PBEsol gives Li3CoNi3Al7 [R3m] a 300 K nanowire resistivity for a square cross section 8 nm on a side of 19.8 μΩ-cm.

PBEsol predicts that Ni<sub>3</sub>N [No. 167] has a 300 K nanowire resistivity for a square cross section 8 nm on a side of 33.1 μΩ-cm.

PBEsol predicts that CaMgPd<sub>2</sub> [No. 123] has a 300 K nanowire resistivity for a square cross section 8 nm on a side of 13.5 μΩ-cm.

PBEsol gives SrNiP [No. 187] a 300 K nanowire resistivity for a square cross section 8 nm on a side of 20.4 μΩ-cm.

PBEsol predicts that Li<sub>2</sub>Tl [No. 63] has a 300 K nanowire resistivity for a square cross section 8 nm on a side of 24.4 μΩ-cm.

PBEsol gives Ca2Zn2I [P63/mmc] a 300 K nanowire resistivity for a square cross section 8 nm on a side of 31.8 μΩ-cm.

PBEsol predicts that YbGaAl [No. 164] has a 300 K nanowire resistivity for a square cross section 8 nm on a side of 32.6 μΩ-cm.

PBEsol gives LiPtAuIn<sub>4</sub> [No. 123] a 300 K nanowire resistivity for a square cross section 8 nm on a side of 24.0 μΩ-cm.

PBEsol gives LiRu<sub>2</sub>Rh<sub>2</sub> [No. 166] a 300 K nanowire resistivity for a square cross section 8 nm on a side of 10.0 μΩ-cm.

PBEsol gives B2 ScIr [No. 221] a 300 K nanowire resistivity for a square cross section 8 nm on a side of 23.7 μΩ-cm.

PBEsol predicts that SrPtAl<sub>2</sub>Si [No. 107] has a 300 K nanowire resistivity for a square cross section 8 nm on a side of 28.6 μΩ-cm.

PBEsol predicts that YPd<sub>2</sub>Si<sub>2</sub> [No. 139] has a 300 K nanowire resistivity for a square cross section 8 nm on a side of 15.9 μΩ-cm.

PBEsol predicts that HfTiMoB2 [Amm2] has a 300 K nanowire resistivity for a square cross section 8 nm on a side of 17.4 μΩ-cm.

PBEsol predicts that B20 PtAl [P213] has a 300 K nanowire resistivity for a square cross section 8 nm on a side of 75.5 μΩ-cm.

PBEsol gives LaAlSi<sub>2</sub> [No. 164] a 300 K nanowire resistivity for a square cross section 8 nm on a side of 34.7 μΩ-cm.

PBEsol predicts that LiNi<sub>2</sub>Si [No. 225] has a 300 K nanowire resistivity for a square cross section 8 nm on a side of 14.7 μΩ-cm.